First-principles data

Calculations on GaN (space group P63mc) doped with 2.7×10²¹ cm⁻³ Sb (6.25% of the N sublattice) (periodic neutral impurities, r2SCAN lattice of the undoped host, spin-orbit coupling neglected) with LAK on r2SCAN geometries (remark: not checked against measurements; the valence band edge is ill-defined) yield a calculated mean energy of the third-lowest impurity band in the gap (above the valence band edge) of 1.56 eV, a calculated bottom of the third-lowest impurity band in the gap (above the valence band edge) of 0.75 eV, a calculated top of the third-lowest impurity band in the gap (above the valence band edge) of 2.19 eV, a filling of the third-lowest impurity band in the gap of 100 %, a share on Sb of the third-lowest impurity band in the gap of 42 % and a share on Sb's neighbors of the third-lowest impurity band in the gap of 23 %.
Calculations on V_Ga–2H near the a-Al<sub>2</sub>O<sub>3</sub>/a-InGaZnO<sub>4</sub> interface (2.2 Å from interface 1 on the amorphous InGaZnO<sub>4</sub> side) with HSE06 (remark: one site in one model; a metastable level; the passivant doesn't stay bonded at the defect; includes a wider rearrangement of the stack; an unsure charge correction; this method missed its lab check) yield a transition level above valence band of amorphous InGaZnO4 (0/-1) of 1.10 eV.
With ωB97M-V/SMD//B3LYP-D4, we obtain for the intermediate in the aqueous oxidation of the Si-Si bond of SiH2-SiH2 in the ring SiH2(SiH2)4 (a cluster model of amorphous silicon) by H2O2 (3 further explicit waters, etchant at 1 mol/L, multistep oxidation; at this point: adduct) a Si-Si Wiberg bond order (bond to the leaving group) of 0.95, an intrinsic atomic orbital charge on the central Si of 0.35 e, an intrinsic atomic orbital charge on the leaving Si of 0.18 e and a Si-O Wiberg bond order (new bond) of 0.27.
With HSE06, we obtain for Zn on Al's site near the interface of amorphous Al2O3 on amorphous In3GaZn2O8 (0.7 Å into the amorphous Al2O3 from interface 2, at a site bonded to 5 O) (remark: one site in one model) a net spin moment (charge state 0) of 1 μB, a length of the Zn atom's shortest bond, to O (charge state 0) of 1.882 Å, an intrinsic atomic orbital (IAO) charge of the Zn atom (charge state 0) of 1.67 e and a largest Hirshfeld spin of one atom, on O (charge state 0) of 0.31 μB.
With r2SCAN-D4/SMD//B3LYP-D4, we obtain for the breaking of the Cd-S bond in a cluster model of CdS, Cd(OH)(H<sub>2</sub>O)<sub>2</sub>-SH, on reaction with H<sub>3</sub>PO<sub>4</sub> in the aqueous phase (with 3 extra water molecules treated explicitly, 1 mol L⁻¹ etchant, direct pathway involving no adduct) (remark: this method missed its lab check; the metal has fewer neighbors than in many solids, so may react far more easily than its film; the metal may hold too few waters; ωB97M-V's barriers on metals are below measured ones) a Gibbs energy barrier at 25 °C (largest rise from the reactants or any minimum reached first, even off the path) of 49.0 kJ/mol and a log10 of the Eyring rate per bond in s⁻¹ (25 °C, 1 mol/L of etchant) of 4.2.
Calculations on the band of the Si-Cl stretch of Cl bonded to Si (one mode per cell) at the reacting site after the step N-H* + SiMe3Cl → N-SiMe2Cl* + CH4 on (0001) face of beta-Si<sub>3</sub>N<sub>4</sub> carrying 6.0 NH<sub>2</sub> sites and 6.0 NH sites per nm² (cell area 1.5 nm²) with r2SCAN+rVV10 (remark: the product may have lower forms) yield a mean length of the stretching bonds of 2.104 Å and a Cartesian force constant between the bond's two atoms (along the bond) of 10.1 eV/Å².
With rev-vdW-DF2, we obtain for Zn(C<sub>2</sub>H<sub>5</sub>)<sub>2</sub> adsorbed on Br-precovered Mo(110) with 5.3 Br atoms per nm² (surface cell area 1.12 nm²) (remark: this method missed its lab check on clean surfaces; the layer rearranges into a higher form than its reference, and a lower one may exist) an adsorption energy (negative if bound) of -1.15 eV.
With r2SCAN, we obtain for an O atom (bonded to 4 In; 3.75 Å from the defect) at an O vacancy with one H 3.4 Å away (charge -1; as H on metal; the missing O was bonded to 3 In and 1 Zn; the metals nearest to the vacant site are In at 1.7 Å, In at 2.0 Å, In at 2.4 Å, In at 2.5 Å and Zn at 3.7 Å) in amorphous In-Zn oxide (In:Zn = 5:1) (remark: not checked against measurements; a learned potential made the glass; the structure isn't a minimum in HSE06; it may ionize in a larger cell; metals trap two of the electrons, and in HSE06 such forms are almost never as stable as charge +1; without the cell's charged background, about 0.2 eV higher per unit of positive charge; with the core hole its sign may differ) an initial-state O 1s binding-energy shift (relative to its element's mean in the defect-free film) of -0.38 eV and an initial-state O 1s binding-energy shift (relative to the same atom without the defect) of -0.14 eV.
Calculations on an interstitial H atom neighboring B substituting for Be in α-BeO (charge state 0) with r2SCAN (remark: such values missed their lab check) yield an initial-state O 1s binding-energy shift from the perfect crystal (one atom 1.6 Å from the defect's centre) of 0.96 eV, an initial-state O 1s binding-energy shift from the perfect crystal (mean over 2 atoms 1.7 Å from the defect's centre) of 0.86 eV, an initial-state O 1s binding-energy shift from the perfect crystal (one atom 2.3 Å from the defect's centre, the lower in value of 2 sorts there) of -0.09 eV, an initial-state O 1s binding-energy shift from the perfect crystal (mean over 2 atoms 2.3 Å from the defect's centre, the higher in value of 2 sorts there) of 0.06 eV and an initial-state O 1s binding-energy shift from the perfect crystal (one atom 3.0 Å from the defect's centre) of -1.36 eV.
Calculations on NH<sub>3</sub>/Ir(100) (surface cell area 1.19 nm²) with harmonic free energies on optB88-vdW//rev-vdW-DF2 (remark: rough, and ignores reactions) yield an equilibrium coverage (200 °C, under 10 Pa of NH3) of 0.8 per nm², an equilibrium coverage (300 °C, under 10 Pa of NH3) of 0.8 per nm² and an equilibrium coverage (400 °C, under 10 Pa of NH3) of 0.0 per nm².
With HSE06 on r2SCAN+rVV10 geometries, we obtain for orthorhombic antipolar HfO<sub>2</sub> (space group No. 61, Pbca) containing aluminum on 12.5% and molybdenum on 6.25% of its cation sites (fully relaxed, single Hf<sub>26</sub>Al<sub>4</sub>Mo<sub>2</sub>O<sub>64</sub> SQS) (remark: not checked against measurements) a calculated band gap (counting any defect levels) of 3.09 eV.
With DD-r2SCAN, we obtain for an interstitial H atom neighboring N substituting for O in β-Ga<sub>2</sub>O<sub>3</sub> (O site, CN = 3 (Ga), d<sub>avg</sub> = 1.87 Å, M = 0 μB (q = +2), 1 μB (q = +1), metastable at q = +1) (remark: a lower electronic state was found; one charge is never the lowest (negative U); the pair isn't bound at some charges; from an extrapolated curve; such values missed their lab check) a relaxation energy (charge +1, from the geometry of charge +2) of 4.41 eV and a Huang Rhys factor (charge +1, from the geometry of charge +2) of 120.
Calculations on an In vacancy defect neighboring Mg substituting for In in bixbyite In<sub>2</sub>O<sub>3</sub> [Ia-3] (at In sites with 6 O neighbors (average 2.18 Å) and 6 O neighbors (average 2.19 Å), spin moment 2 μB in the 0 charge state and 1 μB in the -1 charge state) with DD-r2SCAN (remark: the host also self-traps holes; such values missed their lab check) yield a vertical emission energy if radiative (hole capture at charge -1) of 0.63 eV.
With HSE06, we obtain for C on O's site next to Ti on Hf's site in HfO2 [Pca21] (charge -1, spin 1/2, on the O site with 3 Hf at a mean 2.10 Å, about C1 symmetry, nucleus: O with 3 Hf at 2.08 to 2.18 Å and 1 Ti at 2.38 Å, 2.79 Å from the atom with the most spin) (remark: this charge is never the stable one; the electron may be partly the host's own) an isotropic ¹⁷O hyperfine coupling a of -19.6 MHz, an axial ¹⁷O hyperfine coupling b (A∥ = a + 2b) of -4.40 MHz, a quadrupole coupling eQVzz/h of ¹⁷O of -1.43 MHz, a field-gradient asymmetry η of 0.30, a net spin on the atom (in its Voronoi cell) of 0.032 electrons and a net s spin on the atom (in its PAW sphere) of 0.002 electrons.
With one-shot HSE06 on r2SCAN+rVV10 orbitals and geometries, we obtain for a free-standing (111) film of 6 cation layers cut from polar orthorhombic (Pca21) Hf0.5Zr0.5O2 (polar axis c, Hf and Zr in alternate planes, with 1 × (OH⁻ added on the positive face and H⁺ added on the negative face), doped with 2 N for O and 1 O vacancy per 45 Å² cell, dopants in the outermost cation layer at the polarization's positive face) (remark: not checked against measurements; includes a lasting rearrangement of the host; sensitive to the arrangement of H; the k-mesh can miss a band edge) an ionisation energy (polarization's positive face) of 6.67 eV, an ionisation energy (polarization's negative face) of 6.33 eV, an electron affinity (polarization's positive face) of 1.75 eV, an electron affinity (polarization's negative face) of 1.41 eV and a calculated band gap (counting any surface states) of 4.92 eV.
Calculations on a kink in the [010]-oriented step on the (100) surface of TiN [Fm-3m] (unreconstructed, (13 -1 3) kinked vicinal, kink-kink distance 6.3 Å, terrace width 9.1 Å, average of the two kink sorts) with RPBE on rescaled PBEsol geometries (remark: the same calculation in r2SCAN+rVV10 missed its lab check; a single point with large forces left, so relaxing it would change the energy) yield a kink formation energy of 459 meV.
Calculations on La on Zr's site next to La on Zr's site in ZrSiO4 [I41/amd] (charge -1, spin 1/2, about Cs symmetry, nucleus: O with 1 Si at 1.60 Å, 1 Zr at 2.14 Å and 1 La at 2.53 Å, 2.44 Å from the atom with the most spin) with HSE06 yield a principal ¹⁷O hyperfine value (smallest in size) of 18.2 MHz, a principal ¹⁷O hyperfine value (middle in size) of 19.1 MHz, a principal ¹⁷O hyperfine value (largest in size) of -77.1 MHz and a core-polarization part of the isotropic ¹⁷O hyperfine coupling of 27.1 MHz.
With RPBE//r2SCAN+rVV10, we obtain for H-capped 4H-SiC(000-1) with 1.0 H per nm² swapped for I (one H on every top C before exchange) (0.98 nm² surface cell) (remark: on the hexagonally stacked one of this polytype's two terraces; r2SCAN+rVV10 missed its lab check on level shifts) a shift of the vacuum level from the unmodified surface (against the potential deep in the slab) of 0.46 eV.
With PBEsol ΔSCF on r2SCAN geometries, we obtain for an O atom (bonded to 1 Al at 1.82 Å and 2 Hf at 2.06 to 2.10 Å; bonded to the added Al; 1.8 Å into the monoclinic HfO2(001) from the electrode's outer plane) at Al on Ti's site (in the electrode's outer plane) in a stack of Ti<sub>3</sub>AlC(001)/m-HfO<sub>2</sub>(001)/Ti<sub>3</sub>AlC(001) stack (remark: atoms' shifts narrowly missed their lab check; one small model of the interface; the stack's own moments are left out) a core-level O 1s binding-energy shift (relative to the same atom without the defect) of 0.10 eV, an initial-state part of the O 1s shift (relative to the same atom without the defect) of -0.06 eV and a final-state (screening) part of the O 1s shift (relative to the same atom without the defect) of 0.16 eV.
Calculations on O substituting for F neighboring O substituting for F in CaF<sub>2</sub> [Fm-3m] (most stable geometry for each charge state) with HSE06 (remark: not checked against measurements) yield a transition level above valence band (+1/0) of 4.35 eV, a pressure coefficient of the transition level's height above the valence band (+1/0) of -26 meV/GPa and a pressure coefficient of the transition level's depth below the conduction band (+1/0) of 102 meV/GPa.
Calculations on La on Zr's site in monoclinic ZrO2 [P21/c] (charge +2, spin 3/2, about C1 symmetry, nucleus: O with 3 Zr at 2.09 to 2.27 Å and 1 O at 2.31 Å, 8.04 Å from the atom with the most spin) with r2SCAN on HSE06 geometries (remark: a lower, rearranged state exists; in a test radical the isotropic part was over 25% off the all-electron value) yield an isotropic ¹⁷O hyperfine coupling a of -23.4 MHz and an axial ¹⁷O hyperfine coupling b (A∥ = a + 2b) of -21.4 MHz.
Calculations on a neutral Os atom interacting with a neutral Ir atom in vacuum (for the lowest-energy unrestricted determinant found) with scalar-relativistic MP2 (remark: less sure, as one determinant describes the pair poorly; unlike r2SCAN's) yield a net number of unpaired spins (2 Å apart) of 1.
With HSE06, we obtain for Al on Zn's site next to Al on Zn's site in ZnTe [F-43m] (in its lowest form at each charge) (remark: the pair may not be bound; not checked against measurements) a relaxation volume (charge +2, Fermi level at the valence band top) of 13.9 Å³, a relaxation volume (charge +2, Fermi level at the conduction band bottom) of 49.0 Å³, a slope of the formation energy with tensile biaxial strain in the (001) plane (charge +2, Fermi level at the valence band top, minimum over orientations) of -39 meV/%, a slope of the formation energy with tensile biaxial strain in the (001) plane (charge +2, Fermi level at the valence band top, maximum over orientations) of -36 meV/%, a slope of the formation energy with tensile strain under uniaxial stress along [110] (charge +2, Fermi level at the valence band top, minimum over orientations) of -19 meV/% and a slope of the formation energy with tensile strain under uniaxial stress along [110] (charge +2, Fermi level at the valence band top, maximum over orientations) of -17 meV/%.
With HISS + one-dimensional multiphonon theory with HSE06 coupling, we obtain for a Ga vacancy defect neighboring O substituting for As in ZB GaAs (overall spin moment 2 μB when the defect charge is 0, 1 μB when it is -1) (remark: the carrier changes its orbital on the way; from an extrapolated curve; near or past the s-wave limit, so it only shows fast capture; such values missed their lab check badly, and real capture can be far faster) a direct multiphonon capture cross-section at 300 K (hole capture at charge -1) of 1.6e-13 cm².